DFT results

crystal	symmetry	system	method	remark	result
a-InGaZnO4:O_i	-	at a site where it rests at charge 0 as a peroxide ion, with O bonded to Zn at 1.95 Å, Zn at 2.06 Å, and O bonded to Ga at 1.90 Å, In at 2.32 Å	hybrid DFT (HSE06)	a learned potential made the glass; not checked against measurements, and a related check on crystals missed; one site in one model	transition level ε(0/2-) measured from the VBM 1.75 eV
non-crystalline SiO2 carrying 4.1 Si-CH3 moieties per nm²	-	etch step (*O)3Si(CH3) + HCl(g) → (*O)3SiCl + CH4(g) (HCl replacing CH3), at the Si that starts bonded to O at 1.61, O at 1.64, O at 1.66 and C at 1.84 Å, whose 1.84 Å bond breaks, 1.45 nm² cell	r2SCAN+rVV10	may include the release of crowding strain; one patch of a glass that a learned potential made; one site of one small amorphous model	highest occupied orbital energy ε_HOMO of the slab relative to E_vac (post-step, any volatile product removed) -7.39 eV; position of the slab's lowest empty electronic level after the step and loss of any gaseous product (vacuum level set to zero) -1.39 eV; outward dipole difference per cell, μ_final − μ_initial, between the surfaces after and before the step, with any gaseous product desorbed -0.23 e Å
Y/1T-PtS2 monolayer with one upper-face S monovacancy (one Y atom, no substrate)	-	-	r2SCAN+rVV10	not checked against measurements	activation energy for penetration of the sheet from its lowest-energy site 2.14 eV
(-103) twin boundary in monoclinic HfO2	-	-	hybrid DFT (HSE06)	not checked against measurements; a lower structure may exist; may depend on the cell's size	EGB 1.495 J/m2
α-Al2O3	-	Cl(O)–H(i) center, charge +1, spin 1/2, about C1 symmetry, nucleus: Cl with 4 Al at 2.14 to 2.26 Å, part of the defect, 3.64 Å from the atom with the most spin	hybrid DFT (HSE06)	this charge is never the stable one	³⁵Cl quadrupole coupling constant 13.6 MHz; quadrupole asymmetry parameter 0.65; site spin magnetisation (Voronoi-cell integration) 0.000 electrons
clean (0001) facet of Ru	-	(cyclopentadienyl)tris(dimethylamido)hafnium adsorbed on a full inhibitor layer of trimethylamine (bound by NMe3 → C3H8N* + ½ H2; 3.2 per nm²), 1.57 nm² cell	r2SCAN+rVV10	-	closest H···H contact between the adsorbed molecule and the inhibitor layer 2.09 Å; height of the precursor Hf atom above the topmost heavy atom of the undisturbed layer 3.4 Å; Q_Bader(adsorbate) -0.02 e
F-terminated Si0.5Ge0.5(100)-(2×1) surface with one F per dimer atom	-	etch step H(g) → H (on its neighbour Si), with the surface's Ge-Si parted (the first reaction of H• near the Ge-Si dimer bond of (*Si)2(*SiF)GeF), at a site where one Si atom starts bonded to F at 1.59, Ge at 2.38, Ge at 2.39, Ge at 2.46 Å, 1.22 nm² cell	rev-vdW-DF2//r2SCAN+rVV10	not checked against measurements; its electronic state is in doubt; one random arrangement of the alloy	reaction energy from the separated reactants to the product -1.52 eV
bare TiN(100)	-	reaction [C4H9O3P]H* + HfCl4 → [C4H9O3P]HfCl3* + HCl at a full inhibitor layer of butylphosphonic acid (bound by BuPO3H2 → PC4H10O3* + ½ H2; 5.6 per nm²), 1.78 nm² cell	rev-vdW-DF2//r2SCAN+rVV10	not checked against measurements; from a constrained structure, not a true saddle; its electronic state is in doubt	activation energy Ea referenced to the adsorbed state 5.15 eV
clean (111) facet of Cu	-	HfCl4 adsorbed on a full inhibitor layer of butylamine (bound by BuNH2 → C4H10N* + ½ H2; 6.1 per nm²), less one molecule per cell,, 1.48 nm² cell, gas at 10 Pa	transition-state theory on optB88-vdW//r2SCAN+rVV10	not checked against measurements; the adsorbed precursor has a lower state, perhaps behind a barrier; with estimated vibrations	base-10 logarithm of the equilibrium fractional coverage of the intact adsorbate at 250 °C, without reactions -7.1
isolated neutral O–Se atom pair	-	lowest electronic state found	scalar-relativistic r2SCAN	-	highest occupied molecular orbital (HOMO) energy at r = 0.15 Å -2.56 eV; highest occupied molecular orbital (HOMO) energy at r = 0.2 Å -3.02 eV; highest occupied molecular orbital (HOMO) energy at r = 0.25 Å -3.25 eV; highest occupied molecular orbital (HOMO) energy at r = 0.3 Å -3.25 eV; highest occupied molecular orbital (HOMO) energy at r = 0.35 Å -3.79 eV; highest occupied molecular orbital (HOMO) energy at r = 0.4 Å -4.32 eV
gas-phase ion-pair dissociation e⁻ + COBr2 → CBr2⁺ + O⁻ + e⁻	-	-	B2GP-PLYP-D3(BJ)//ωB97X-D3(BJ)	not checked against measurements	Eth (thermochemical, 0 K) 14.56 eV
amorphous Si3N4 with 4.3 NH2 and 4.3 NH per nm²	-	reaction N-H* + MoCl5 → N-MoCl4* + HCl at a full inhibitor layer of HCOOH (bound by HCOOH + NH2* → CHO2* + NH3; 4.3 per nm²), less one molecule per cell,, 1.16 nm² cell, gas at 10 Pa	transition-state theory on HSE06-D3(BJ)//r2SCAN+rVV10	not checked against measurements; its edge-sharing tetrahedra may be unusually reactive; one patch of a glass that a learned potential made; the slab has a lower form; with estimated vibrations	log10(r_net / s⁻¹) per site at 250 °C, competing reactions neglected 0.8; log10(r_net / s⁻¹) per site at 400 °C, competing reactions neglected 0.6; log10(r_net / s⁻¹) per site at 550 °C, competing reactions neglected 0.4
amorphous In-Ga-Zn oxide (In:Ga:Zn = 3:1:2)	-	In atom (with a share of the trapped electrons; neighbours O at 2.14, 2.18, 2.22, 2.23 and 2.40 Å; nearest metal Ga at 3.06 Å; 1.94 Å from the defect) at an O vacancy (charge 0; the missing O was bonded to 2 In, 1 Ga and 1 Zn; nearest metals Ga at 1.5 Å, In at 1.9 Å, Zn at 2.0 Å, In at 2.6 Å and Ga at 3.0 Å)	HSE06 ΔSCF on r2SCAN geometries	not checked against measurements; a learned potential made the glass	In 3d BE shift vs. mean In BE of the defect-free film -0.57 eV
4-atom In cluster on the bare GaN(10-10) surface	-	lowest heaped or upright form	r2SCAN+rVV10	-	shortest In-In internuclear distance in the cluster 2.95 Å; closest contact with a surface N atom 2.30 Å; cluster charge by Bader (QTAIM) partitioning 1.07 e; sum of the Hirshfeld spin moments of the cluster atoms 0.0 μ_B; E_adh (vs. isolated cluster at its as-adsorbed geometry, positive if bound) 4.85 eV
uncovered (110) face of molybdenum	-	C atom (in C10H24MoN3; bonded to 3 H and N; one of 2 alike) of reacted Mo(NtBu)2(NMe2)2 (split into C10H24MoN3 (on Mo) and C2H6N (on Mo)), coverage 0.65 per nm²	r2SCAN+rVV10	other products may be lower	minimum C–H bond length 1.09 Å; largest bond length d(C–H) 1.11 Å; length of the C–N bond 1.44 Å; vertical offset Δz from the highest non-H atom of the pre-adsorption surface 3.4 Å
conversion of MoO2(NH2)Br2* and H* to MoO2(NH2)Br* and HBr* on the mixed Mo–N termination of β-Mo2N(001)	-	-	r2SCAN+rVV10//rev-vdW-DF2	the same calculation in rev-vdW-DF2 missed its lab check; a much lower path may exist; only an estimate, as no saddle converged	activation energy relative to the separately adsorbed reactants 1.86 eV
an O vacancy holding one H in amorphous In-Zn oxide (In:Zn = 5:1)	-	12 sampled sites that can trap electrons, Fermi level at the conduction band minimum	hybrid DFT (HSE06)	a learned potential made the glass; not checked against measurements	fraction of sites with thermodynamically stable charge state +1 100 %
cubic InSb	F-43m	1/6[11-2](111) slip, in the glide set	PBEsol on r2SCAN geometries	not checked against measurements	γus (normal relaxation only) 887 mJ/m²; generalized stacking fault energy (GSFE) at the end of the slip path, relaxed only normal to the fault plane 34.8 mJ/m²
c-Si	-	point defect C(i), charge -1, Cs symmetry, local vibrational mode: the highest of 2	DFT (r2SCAN)	-	wave number within the harmonic approximation 994 cm^-1; ω_harm (64-site cell, 1 k-point) 1012 cm^-1; ω_harm (¹²C → ¹³C at the defect's C) 962 cm^-1
vapor-phase ligand metathesis of VOCl3 with Si2H6 giving VH(O)Cl2 and SiH3SiH2Cl	-	-	PW6B95-D3(BJ)//ωB97X-D3(BJ)	not checked against measurements	activation enthalpy ΔH‡ at 298 K for the singlet pathway from isolated reactants 88.3 kJ/mol
cubic RuAl	Pm-3m	point defect Zn(Ru)	LAK + defect scattering theory	not checked against measurements	residual resistivity increase per at.% of defects, dilute limit 5.04 μΩ cm per at.%
an O dangling bond (backed by one Si) near the interface of SiO2 on Si(001) (model 2)	-	3.4 Å into the amorphous SiO2 from interface 2, total charge 0, reaction: O-H + H′2 → O-H′ + HH′	DFT (r2SCAN)	one path at one site in one model; only H's modes are counted; the same calculation in HSE06 missed its lab check	ΔZPE of the forward barrier for H -0.086 eV; ZPE(TS) − ZPE(initial state), D isotope -0.061 eV; zero-point energy correction to the reverse barrier for hydrogen -0.088 eV; ΔZPE‡_rev (D) -0.062 eV; ΔZPE of reaction for H 0.002 eV; ΔZPE of reaction for D 0.001 eV
one copper atom incorporated substitutionally on the tantalum sublattice 3.3 Å beneath the epsilon-TaN(10-11) surface terminated by nitrogen	-	-	RPBE on rescaled rev-vdW-DF2 geometries	the same calculation in rev-vdW-DF2 missed its lab check on pure metals	substitution energy E_sub (Cu on the Ta site, elemental solid reference states) 3.53 eV
amorphous-phase HfOF2	-	reaction HfBr2* + 2 F* → Hf vacancy + HfF2Br2(g) at a top Hf atom (originally bonded to 6 F), 1.39 nm² cell	ωB97M-V//r2SCAN+rVV10	not checked against measurements; one site of one small amorphous model	energy required for desorption of the etch product 3.08 eV